Computed values

DD-PBE0 on HSE06 geometries gives S on N's site next to a vacancy of Al in wurtzite AlN [P63mc] (charge 0, spin 1, about Cs symmetry, nucleus: Al with 4 N at 1.87 to 1.89 Å, 1.88 Å from the atom with the most spin, mean of 2 alike) (remark: the isotropic part lacks core polarization) a ²⁷Al isotropic hyperfine coupling constant of -14.0 MHz and a ²⁷Al dipolar hyperfine coupling b (A_∥ = a_iso + 2b) of 0.65 MHz.